F/GaN(10-10) with 12.2 F atoms nm⁻² adsorbed on the originally clean surface, removal of one surface atom as GaF3(g), surface unit cell of 0.99 nm² by HSE06//r2SCAN+rVV10 (remark: not checked against measurements; a rebuilt layer, which a real surface needn't reach; an upper bound) → removal energy of the most easily removed site found, with surface species providing any ligands 3.44 eV
gaseous TiF4⁺, doublet, cation of: titanium tetrafluoride by ωB97X-D3(BJ) → zero point energy (ZPE) 0.221 eV, lowest harmonic vibrational frequency 50 cm⁻¹, highest vibrational frequency in the harmonic approximation 909 cm⁻¹
tetragonal (P42/nmc) ZrO2 with Sc on 9.38% of the cation sites and V on 9.38% of the cation sites, stress-free, one quasi-random Zr26Sc3V3O64 cell by DFT-LDA (remark: not checked against measurements) → shortest pseudocubic lattice parameter 5.003 Å, intermediate axis length of the pseudocubic unit cell 5.038 Å, max(a_pc, b_pc, c_pc) 5.115 Å
cubic intermetallic LiPt7 in Fm-3m, r2SCAN-relaxed structure by DFT (PBEsol) → mean Fermi velocity v_F 5.13 ×10⁵ m/s
amorphous Ta2O5 with 4.7 OH per nm², reaction O-H* + Ru(EtCp)2 → O-Ru(EtCp)* + EtCpH (Ru(EtCp)2 = bis(ethylcyclopentadienyl)ruthenium) at a full inhibitor layer of trimethoxy(propyl)silane (bound by Si(nPr)(OMe)3 + H* → SiC5H13O2* + CH4O; 1.6 per nm²), 1.27 nm² cell by r2SCAN+rVV10 (remark: not checked against measurements; one patch of a glass that a learned potential made; the slab has a lower form) → reaction energy before product desorption, relative to the separated reactants 0.73 eV
gas-phase reaction Sr(OiPr)2 → Sr(OiPr) + OiPr by ωB97M(2)//PBE0-D3(BJ) (remark: not checked against measurements) → bond dissociation enthalpy, ΔH_298 379.1 kJ/mol
an O vacancy near the interface of amorphous SiO2 on monolayer MoS2, 1.8 Å into the amorphous SiO2 from interface 1, at a site bonded to 2 Si by HSE06+D3(BJ) (remark: one site in one model; one charge is only metastable; not converged with the cell's size; this method missed its lab check) → Fermi level at the +1/0 charge-state crossover, relative to the monolayer MoS2 VBM -0.38 eV, transition level below conduction band of monolayer MoS2 (+1/0) 2.50 eV, (+1/0) charge transition level above the a-SiO2 VBM 2.32 eV, E_CBM(a-SiO2) − ε(+1/0) 5.15 eV
wurtzite BeO with 4.17% Mg on the cation sublattice, no applied stress, one SQS realization with cell contents Be46Mg2O48 by DFT-LDA (remark: not checked against measurements) → ε_11^S (static, ⊥ c) 6.73, clamped static relative permittivity along the c axis 7.51, optical dielectric constant normal to the c-axis 3.09, electronic dielectric constant along [0001] 3.16
underdense amorphous InGaZnO4 of density 5.24 g/cm³, quenched structure 3, no defects by r2SCAN ΔSCF (remark: such values missed their lab check; a learned potential made the glass) → Δ(ΔBE) vs. crystalline In2O3 (mean O 1s BE minus mean In 3d BE) 0.26 eV, shift in the mean binding-energy separation (O 1s minus Ga 2p) with respect to crystalline β-Ga2O3 -0.20 eV, Δ(ΔBE) vs. crystalline ZnO (mean O 1s BE minus mean Zn 2p BE) -0.22 eV
substitutional Al at a site 2.5 Å below the Mo(111) surface by rev-vdW-DF2 (remark: this method missed its lab check on pure metals) → substitutional formation energy E_form (Al supplied by solid aluminum, Mo removed to solid molybdenum) -0.05 eV, E_seg (vs. equivalent site 5.2 Å deep, negative when this site is preferred) 0.03 eV
dried non-crystalline SiO2 with strained, surface-exposed Si and free OH at an areal density of 1.4 nm⁻², C atom (in C4H12NSi; bonded to 3 H and C; one of 2 alike) of reacted SiH2(NEt2)2 (split into C4H12NSi (on O) and C4H10N (on Si)), areal coverage of 0.69 per square nanometer by r2SCAN ΔSCF on r2SCAN+rVV10 geometries (remark: not checked against measurements; one small patch, and a learned potential made the glass; the surface is metastable, as it has a lower form; other products may be lower) → core-level C 1s binding-energy shift (relative to C bonded to 3 H and C in gaseous SiH2(NEt2)2) 0.26 eV, initial-state part of the C 1s shift (relative to C bonded to 3 H and C in gaseous SiH2(NEt2)2) 0.81 eV, final-state (screening) part of the C 1s shift (relative to C bonded to 3 H and C in gaseous SiH2(NEt2)2) -0.55 eV
a-HfO2 (6.7 OH/nm²) with 1.7 HCl/nm² adsorbed, surface unit cell of 1.20 nm² by r2SCAN+rVV10 (remark: one patch of a glass that a learned potential made) → VBM of the upper half of the slab vs. vacuum -6.21 eV, E_LUMO − E_vac for the upper half of the slab -1.92 eV
reaction Ti(N(CH3)2)2Cl2(g) + 3 SiH3N(CH3)2(g) → TiSi2(s) + 5 CH3NCH2(g) + SiCl2(g) + 7 H2(g) by rev-vdW-DF2 (remark: this method missed its lab check, putting depositions too far uphill) → ΔE_el for the reaction 8.35 eV, thermodynamic driving force as ΔG of reaction at 200 °C, each gas at 1 bar 1.77 eV, thermodynamic driving force as ΔG of reaction at 300 °C, each gas at 1 bar 0.63 eV, thermodynamic driving force as ΔG of reaction at 400 °C, each gas at 1 bar -0.52 eV
clean Ru(0001) surface, HfCl4 adsorbed on a full inhibitor layer of 2,2,6,6-tetramethyl-3,5-heptanedione (enol) (bound by Hthd → C11H19O2* + ½ H2; 1.9 per nm²), less one molecule per cell,, 1.57 nm² periodic slab, gas held at 10 Pa by transition-state theory on r2SCAN+rVV10 (remark: not checked against measurements; with estimated vibrations) → log₁₀ of the equilibrium fractional surface coverage of the undissociated molecule at 250 °C, reactions excluded 0.0
Si27C18O45H54 model of organosilicate glass (SiCOH) with a methyl-to-silicon ratio of 2:3, reaction Si-O + H2 → Si-H + H-O of one molecule with one Si-O bond, at one 1.63 Å bond picked for a low product, with the attacked Si bonded to 3 O and 1 C, and the leaving O to 2 Si at an angle of 140° to the bond, at the transition state by r2SCAN+rVV10 (remark: the glass is a bond-switching model) → partial charge of the attacked silicon from Bader analysis 3.07 e, net Bader charge on the departing O -1.55 e, net Bader charge on the reacting molecule's attacking H -0.60 e, Bader charge q(H) of the transferred atom 0.56 e
(CH3)2NNH2 adsorbed on W(110) by rev-vdW-DF2 (remark: this method missed its lab check) → adsorption energy (negative values indicate binding) -1.88 eV, ΔE_form with CH4, NH3 and H2 gases as the energy reference 1.51 eV